DFT results

ZrTa₅C₆ [P3̄m1], neutral C monovacancy (site 2 of 3), 36-atom supercell, referenced to the pure elements by MACE-MPA-0 (machine-learned potential) -> E_f 0.39 eV
ZrS₂, 2D form, +1% in-plane biaxial strain by HSE06 -> conduction band minimum below the vacuum level 4.95 eV
Ba₂TiNbO₆ [P4/mmm], neutral H interstitial defect, calculated in a cell of 30 atoms by BLYP -> electronic density of states near the Fermi level (within about 0.4 eV) 0.251 states/eV per atom
Ti₂TaNbNi₄Al₈ [Fmm2] by SevenNet-l3i5 (machine-learned potential) -> modulus of rigidity (Hill average) 27.89 GPa, aggregate Young's modulus Y (VRH) 77.60 GPa, maximum zone-centre vibrational frequency of the computational cell 383.6 cm-1, ΔE_mix vs. Pmm2 TiTaNi₂Al₄ and Pmm2 TiNbNi₂Al₄ -0.988 meV/atom
TlGaTeSe [Ima2] by r2SCAN -> effective mass of electrons 0.41 m_0
benitoite (BaTiSi₃O₉), neutral Li interstitial defect, 28-atom supercell, referenced to the pure elements by r2SCAN -> E_f -0.26 eV
W2MoS4Se2 [Cm], sheet, 1 layer by HSE06@PBE -> ionisation energy 5.69 eV
ordered Cd₀.₅Mg₀.₅O (101̄0) surface [R3̄m], film 3.6 angstroms in thickness by HSE03 -> calculated VBM–CBM gap 1.45 eV
HfSeTe [P3m1], sheet, 4 layers by PBE+D3(BJ) -> mean nearest-neighbour (NN) spacing 2.734 Å, distance between the outermost atomic planes 22.54 Å, mean interlayer distance 6.386 Å
MgCd2Zn2S5 [Cm] by PBEsol -> lattice constant a 6.841 Å, cell parameter along the b axis 3.950 Å, lattice parameter c 16.47 Å
Ta2O5 [Pmmn], (010) surface, 19.7 Å film by PBE0@PBE -> calculated VBM–CBM gap 3.52 eV [measured: bulk Ta2O5 (phase not stated): band gap = 4.0 eV (approximate)]
L12 Fe₃Ni (111) surface, film 8.0 angstroms in thickness by PBEsol -> work function φ 5.12 eV
MgHfN2 [I-42d], (110) surface, 3.4 Å film by HSE06@PBE -> calculated VBM–CBM gap 2.36 eV
thortveitite-type Sc₂Si₂O₇ (110) surface, film 10.2 angstroms in thickness by PBEsol -> ionisation energy 7.26 eV
LaFePtSi2 [I-4m2] by MACE-MPA-0 (machine-learned potential) (remark: without LO-TO splitting) -> top zone-centre optical mode 350 cm-1
Lu₂CdSe₄ [Fd3̄m], neutral antisite Cd on the Lu sublattice, 28-atom supercell, referenced to the pure elements by PBEsol (remark: doubtful) -> E_f 4.61 eV
NbWS₂Se₂ [P6̄m2], vanadium-on-Nb substitution, site fraction 1/4 by PBE+D3(BJ) -> electronic density of states near the Fermi level (within about 0.4 eV) 0.363 states/eV per atom, spin polarisation in the vicinity of the Fermi level -4.25 %, net spin magnetic moment per cell 1.872 Bohr magnetons, largest atomic spin magnetic moment 0.839 Bohr magnetons
ScZnInO₄ (112̄0) surface [R3m], film 8.6 angstroms in thickness by PBE -> mean nearest-neighbour (NN) spacing 2.011 Å, film thickness t from the outermost nuclear positions 7.036 Å, minimum interatomic distance 1.906 Å
In4GaAlP6 [P1], neutral Ga-on-In antisite (site 2 of 4), 36-atom cell by PBEsol -> avg. 1NN radial relaxation around the defect (+ outward, − inward) -0.140 Å, maximum host-atom displacement 0.155 Å
alpha-quartz GeO₂ [P3₂21], neutral Ge monovacancy, calculated in a cell of 27 atoms by PBEsol -> avg. 1NN radial relaxation around the defect (+ outward, − inward) -0.224 Å, maximum host-atom displacement 0.647 Å
D019 Mg₃Sn (0001) surface, film 12.9 angstroms in thickness by MACE-MPA-0 (machine-learned potential) -> surface formation energy 0.46 J/m²
Ag₃NbS₄ [P4̄3m] by PBEsol -> static dielectric constant 5.6
MoReS₂Te₂ [Cm], 2D form, 2-layer by PBE+D3(BJ) (remark: doubtful) -> work function φ 3.72 eV
SrCaIr3O8 [R3m] by LAK (remark: doubtful: it includes the strain energy of another functional's geometry) -> formation energy from the elements -1.68 eV atom⁻¹